First-principles data

Q: What does r²SCAN+rVV10 give for BiGaMgS4 [P4/nnc, tetragonal]?
A: The net magnetic moment μ is 0.00 μB per atom.

Q: What does r2SCAN give for Y4SiSe3 [Pm-3m]?
A: The mean atomic volume is 24.2 Å^3/atom.

Task: estimate the PBEsol result for Al2Mo3RuTc4 [P4/mmm, tetragonal].
Answer: ρ_calc 9.70 g/cm³, signed distance to the hull of all other phases (positive above) 43 meV atom⁻¹ and N(EF) 0.65 per eV per atom

Task: estimate the Boltzmann equation in PET-MAD, on a structure that the potential relaxed and DFT didn't result for Nb3O6Y [P6322, hexagonal] (temperature: 300).
Answer: mean phonon thermal conductivity κph at 300 K from the Peierls-Boltzmann equation with a learned interatomic potential 22.71 W/(m K), MLIP-BTE lattice thermal conductivity κL in the best-conducting direction at 300 K 27.44 W/(m K), phonon thermal conductivity κph in the direction where it is lowest, from the Boltzmann equation with an ML potential at 300 K 13.25 W/(m K), ratio of κL along the most conductive direction to that along the least conductive at 300 K (Boltzmann transport, ML interatomic potential) 2.07, κL,avg (300 K, isotopically pure, BTE, MLIP) 22.73 W/(m K) and avg. phonon linewidth/frequency (300 K, BTE, ML potential) 0.50 %

Task: estimate the r2SCAN result for Pt6SnTi [Fm-3m, cubic].
Answer: net magnetic moment μ 0.00 μB per atom

Task: estimate the r²SCAN+U result for LiNi6O7 [R-3, rhombohedral] (remark: the magnetic order is undecided).
Answer: net magnetic moment μ 0.21 μB per atom

Q: What does G0W0@r²SCAN give for BaK4Na [P4mm, tetragonal] (start: r²SCAN)?
A: The inelastic lifetime τ of 2 eV electrons in the G0W0 approximation is 2.1 fs, the G₀W₀ IMFP for 2 eV electrons is 0.6 nm, the G0W0 hole lifetime at 2 eV is 1.1 fs, the inelastic mean free path (IMFP) of 2 eV holes from G₀W₀ is 0.5 nm and the G₀W₀ IMFP for 5 eV electrons is 0.1 nm.

Task: estimate the r²SCAN+rVV10 result for CuSiPS [P3m1].
Answer: mean atomic volume 17.5 Å^3/atom

Q: What does Boltzmann equation in PET-MAD, on a structure that the potential relaxed and DFT didn't give for GaIn4N6Y [R3m, rhombohedral] (temperature: 300, grain: 50)?
A: The coherence (tunnelling) conductivity normalised to total κL at 300 K (BTE, MLIP force constants) is 2.00 %, the fraction of the scattering of heat-carrying phonons arising from four-phonon (4ph) processes at 300 K in a Boltzmann transport calculation with a machine learning interatomic potential (MLIP) is 5.0 %, the phonon mean free path at 50% cumulative lattice thermal conductivity at 300 K (BTE, machine-learning potential) is 187.5 nm, the a-axis lattice thermal conductivity at 300 K (BTE, machine-learned potential) is 21.50 W/(m K), the bb component of the lattice thermal conductivity tensor at 300 K (BTE with MLIP force constants) is 21.50 W/(m K) and the c-axis κ_lat at 300 K from Boltzmann transport with a machine-learned force field is 23.11 W/(m K).

Q: What does r2SCAN give for Ba4Pt11In [R-3m]?
A: The ρ_calc is 11.67 g/cm³, the signed distance to the hull of all other phases (positive above) is 37 meV atom⁻¹, the E_coh is 5.28 eV atom⁻¹ and the N(EF) is 0.47 per eV per atom.

Task: estimate the Boltzmann equation in PET-MAD, on a structure that the potential relaxed and DFT didn't result for CaO6Pt3 [Cmmm, orthorhombic] (temperature: 300).
Answer: coherence (tunnelling) conductivity normalised to total κL at 300 K (BTE, MLIP force constants) 0.00 %, fraction of the scattering of heat-carrying phonons arising from four-phonon (4ph) processes at 300 K in a Boltzmann transport calculation with a machine learning interatomic potential (MLIP) 5.0 %, phonon mean free path at 50% cumulative lattice thermal conductivity at 300 K (BTE, machine-learning potential) 162.6 nm, a-axis lattice thermal conductivity at 300 K (BTE, machine-learned potential) 44.65 W/(m K), bb component of the lattice thermal conductivity tensor at 300 K (BTE with MLIP force constants) 34.02 W/(m K) and c-axis κ_lat at 300 K from Boltzmann transport with a machine-learned force field 52.50 W/(m K)

Q: What does r2SCAN give for FeNb2OsSb2 [P-4m2, tetragonal]?
A: The E_form is -0.30 eV atom⁻¹.

Task: estimate the HSEsol result for Ta2O3Cl3 [Amm2].
Answer: net magnetic moment μ 0.00 μB per atom

Q: What does r²SCAN, intrinsic part, bands filled at 300 K give for CHfPTa [R3m, rhombohedral]?
A: The spin Hall conductivity (r2SCAN) is -416 ħ/e S/cm and the collinear spin Hall conductivity from r2SCAN with spins parallel to the spin current is 98 ħ/e S/cm.

Task: estimate the r2SCAN result for GaO6Sn2V [R3, rhombohedral].
Answer: mean atomic volume 11.7 Å^3/atom

Q: What does r2SCAN give for ordered InGeSiAs0.2P0.8 [Pmn21, orthorhombic]?
A: The electronic dielectric constant is 12.08.

Task: estimate the r2SCAN result for Au3ReTa2 [P4/nmm, tetragonal].
Answer: signed distance to the hull of all other phases (positive above) 90 meV atom⁻¹ and N(EF) 0.44 per eV per atom

Task: estimate the r2SCAN result for Be2GeO4 [I-4, tetragonal].
Answer: E_form -2.40 eV atom⁻¹

Task: estimate the r²SCAN+rVV10 result for a KSe2Ta(0001) slab [P63/mmc, hexagonal].
Answer: specific surface energy 0.61 J/m²

Q: What does r2SCAN give for CoCs2NaPd3Te6 [R-3m, rhombohedral]?
A: The K0 is 31 GPa.

Task: estimate the r²SCAN, from the optical spectrum result for Ge2Se3 [P-3m1].
Answer: free-carrier plasma frequency ωp 4.33 eV

Q: What does HSE06 with spin-orbit coupling where it matters, averaged at 300 K, over all directions give for Cd3STe2 [Cmc21, orthorhombic]?
A: The direction-averaged hole mass from HSE06 is 0.92 m₀.

Q: What does B3LYP, of the electrons alone, at long wavelengths give for ramsdellite titanium(IV) oxide?
A: The birefringence δ is 0.388 and the index of refraction (n) is 2.272.
When TiO2 (anatase, I41/amd) is measured, the refractive index is 2.45. When TiO2 (rutile, P42/mnm) is measured, the size of the birefringence is 0.287 (mean value).

Q: What does r²SCAN+rVV10 give for Ba9Cd4Sb8Te [Imm2, orthorhombic]?
A: The modulus of rigidity (G) is 16 GPa and the modulus of elasticity in tension is 41 GPa.